Simulation summary

| Compound | System | Theory | Remark | Result |
|---|---|---|---|---|
| amorphous gallium zinc oxide with an atomic Ga:Zn ratio of 1:5 | Zn atom (bonded to 4 O; 2.73 Å from the defect) at interstitial H (charge +1; as a hydroxyl; nearest metals Zn at 2.4 Å, Zn at 2.4 Å, Zn at 2.5 Å, Zn at 2.5 Å and Zn at 2.7 Å) | HSE06 on r²SCAN geometries | such values missed their lab check; a learned potential made the glass | C_Q(⁶⁷Zn) 25.2 MHz |
| amorphous oxide with a metal composition of In:Ga:Zn = 2:1:1 | O atom (bonded to 3 In and 1 Ga; 3.28 Å from the defect) at an O vacancy with one H 2.6 Å away (charge -1; as H on metal; the missing O was bonded to 3 In; the metals nearest to the vacant site are In at 1.7 Å, In at 1.8 Å, In at 2.3 Å, In at 3.1 Å and Ga at 3.4 Å) | LAK on r²SCAN geometries | such values missed their lab check; a learned potential made the glass; it may ionize in a larger cell; metals trap two of the electrons, and in HSE06 such forms are almost never as stable as charge +1 | oxygen-17 quadrupolar coupling C_Q -2.08 MHz |
| Si₃H₈* → SiH₃SiH₂SiH₂* + H* on Br-precovered, Si-terminated tetragonal MoSi₂(112) (6.5 Br/nm²) | 1.24 nm² cell | optB88-vdW//rev-vdW-DF2 | the same calculation in rev-vdW-DF2 missed its lab check on clean surfaces' barriers; the layer has a lower arrangement that the search missed; the surface itself rearranges; the layer rearranges into a higher form than its reference, and a lower one may exist | apparent activation barrier, referenced to the gas-phase reactant 0.57 eV |
| monoclinic Ga₂O₃ | Os incorporated on the Ga sublattice, charge +2, spin 3/2, on the Ga site with 6 O at a mean 2.00 Å, about Cs symmetry, nucleus: Ga with 6 O at 1.90 to 2.19 Å, 3.17 Å from the atom with the most spin, mean of 2 alike | PBEsol on HSE06 geometries | the isotropic part lacks core polarization | Fermi contact term for ⁶⁹Ga 32.7 MHz; anisotropic part (A∥ − a_iso)/2 of the ⁶⁹Ga hyperfine interaction 1.40 MHz |
| gaseous ZnEtF | name: ethylfluorozinc | G0W0@ωB97X-D3(BJ)//ωB97X-D3(BJ) | not checked against measurements | vertical ionization energy from occupied level 8 (counted from the HOMO, degenerate levels as one) 15.5 eV; vertical ionization energy from occupied level 9 (counted from the HOMO, degenerate levels as one) 17.7 eV; vertical ionization energy from occupied level 10 (counted from the HOMO, degenerate levels as one) 17.7 eV; vertical ionization energy from occupied level 11 (counted from the HOMO, degenerate levels as one) 20.6 eV; vertical ionization energy from occupied level 12 (counted from the HOMO, degenerate levels as one) 24.3 eV; vertical ionization energy from occupied level 13 (counted from the HOMO, degenerate levels as one) 34.3 eV |
| baddeleyite-type HfO₂ | S incorporated on the O sublattice adjacent to an O vacancy, on the O site with 3 Hf neighbours at a mean 2.08 Å and the O site with 3 Hf neighbours at a mean 2.08 Å, net spin 0 μB at charge 0 and 1 μB at charge -1, in a metastable form at charge 0 | r2SCAN meta-GGA | one charge is never the lowest (negative U); from an extrapolated curve; such barriers missed their lab check, and real ones can be far lower | electron capture barrier Eb (classical, CCD, initial charge state q = 0) 0.14 eV; ΔEb for e⁻ capture (Marcus), initial charge state 0 0.15 eV |
| H diffusion along the Σ3 (110) twist grain boundary in bcc Mo | - | DFT (PBEsol) | the same calculation in r2SCAN missed its lab check | substitutional hydrogen energy relative to the most stable hydrogen state there 2.23 eV; ΔE(H_i) relative to the most stable H state there 0.00 eV |
| amorphous gallium zinc oxide with an atomic Ga:Zn ratio of 1:1 | O atom (neighbours Ga at 1.87 Å (which has 4 O), Zn at 1.90 Å (3 O), Zn at 1.97 Å (4 O), Zn at 2.15 Å (4 O); 2.75 Å from the defect) at an O vacancy (charge +2; the missing O was bonded to 4 Zn; nearest metals Zn at 2.3 Å, Zn at 2.5 Å, Zn at 2.7 Å, Zn at 2.7 Å and Ga at 3.3 Å), 1 eV broadening, energy scale calibrated to ZnO's measured peak | LAK with a full core hole on r²SCAN geometries | not checked against measurements; a learned potential made the glass | O K-edge absorption cross section at the 1st of 3 peaks 1.02 Mb; O K-edge absorption cross section at the 2nd of 3 peaks 0.51 Mb; maximum cross-section of the 3rd of 3 peaks in the O K-edge absorption spectrum 0.56 Mb |